Computed values

surface reaction RuO(OH)(ads) + H(ads) → RuO(ads) + H2O(ads) on Ru(0001)
functional: RPBE//rev-vdW-DF2
remark: the saddle is only one stage's, and another may be higher; DFT didn't follow the whole path; the saddle is mainly another motion than the bond's breaking
activation energy Ea (reference: reactants adsorbed separately): 1.04 eV